DFT results

Task: estimate the r²SCAN on r²SCAN+rVV10 geometries result for a surface Cu atom (bonded to 9 Cu, and to N of the adsorbate; 0.1 Å above the adsorbate-free surface's top heavy atom) beside intact adsorbed aniline on bare Cu(111) (coverage 1.14 per nm²).
Answer: Cu Bader charge (ground state) 0.12 e and QTAIM charge of Cu in the presence of the core hole, including the hole's charge 0.62 e